Calculations on Pb3SnSeSTe2 (space group Pm) (Pm order with 20% unlike pairs) with r2SCAN meta-GGA yield a ΔH_f of -0.50 eV/atom.
Calculations on Cd₃MgSTe₃ (space group P3m1, no. 156) with PET-OMat-S (machine-learned potential) yield a ΔH_f of -0.62 eV/atom.
Calculations on CuAg4 (space group Immm) with r²SCAN+rVV10 yield a ΔH_f of 0.07 eV/atom.
Calculations on nickel carbide (space group P6₃22, no. 182) with RPA@r²SCAN yield a ΔH_f of 0.13 eV/atom. Experimentally, Ni3C (R-3c) has a formation enthalpy of 38 kJ/mol (298 K).